spinel MgIn2S4 | DFT (PBEsol) | mass density 4.079 g/cc | mean nearest-neighbour (NN) spacing 2.507 angstrom | unit-cell parameter a 10.76 angstrom | average of the 6 shortest interatomic distances from the In site 2.614 angstrom [measured: density 4.132 g/cm³ (spinel, X-ray density), a = 10.687 Å (spinel)]
ZrC (P6_3mc) | DFT (PBEsol) | mass density 5.873 g/cc | mean nearest-neighbour (NN) spacing 2.180 angstrom | unit-cell parameter a 3.770 angstrom | c 9.487 angstrom | average of the 4 shortest interatomic distances from the Zr site 2.246 angstrom [measured: ZrC (cubic, Fm-3m): density 6.6 g/cm³ (293 K)]